DFT results

## In6NP4As in P3m1
r2SCAN results
lowest ω_opt(Γ) (< 0 if imaginary): 32.35 1/cm

## cubic Ru2AlSi in Fm-3m, cubic, uniaxial [110] strain of +1%
r2SCAN results
crystal density: 8.413 g/cm³
mean NN distance: 2.532 angstrom
minimum distance from Ru to its nearest neighbors: 2.531 angstrom
first-shell Ru bond distance (max.): 2.559 angstrom
mean transverse strain ε_trans: -0.272 %

## Ga4AlN5 in I-4
PET-OMAD-S (machine-learned potential) results
lowest ω_opt(Γ) (< 0 if imaginary): 186.1 1/cm

## monoclinic SnSi4C3Ge2 in Cm, monoclinic
r2SCAN results
remark: without LO-TO splitting
highest-frequency Γ mode without LO–TO splitting: 798 1/cm

## tetragonal CdInAlTe4 in I-4, tetragonal
HLE17 results
calculated bandgap energy: 1.63 eV

## SrHg2Sn2 in I4/mmm
OFR2 results
V/N: 27.8 A^3/atom

## tetragonal Ta2NbC2Si in I4mm, tetragonal
MACE-MPA-0 (machine-learned potential) results
Voigt–Reuss–Hill shear modulus: 64.78 GPa
E_Hill: 176.7 GPa
second-order elastic constant C11: 367.6 GPa
second-order elastic constant C12: 183.1 GPa
second-order elastic constant C13: 138.8 GPa
second-order elastic constant C33: 304.9 GPa

## orthorhombic GaBNP in Pmc2_1, orthorhombic
r²SCAN+SOC results
V/N: 11.8 A^3/atom